Calculated properties

Task: estimate the unimolecular rate theory on PBE0-D3(BJ) result for gaseous Al(N(CH3)2)3 (10 Pa in 100 Pa of N2) (remark: the same calculation in ωB97M-V missed its lab check on main-group rates; the vapour is mostly oligomers, which may decompose faster; faster routes may be missing).
Answer: log10 of the total one-step unimolecular decomposition rate by way of monomers in s⁻¹ (100 °C) -17.8, log10 of the total one-step unimolecular decomposition rate by way of monomers in s⁻¹ (200 °C) -9.6, log10 of the total one-step unimolecular decomposition rate by way of monomers in s⁻¹ (300 °C) -4.3, log10 of the total one-step unimolecular decomposition rate by way of monomers in s⁻¹ (400 °C) -0.5 and temperature at which the total one-step unimolecular decomposition rate by way of monomers reaches 0.01 s⁻¹ 355 °C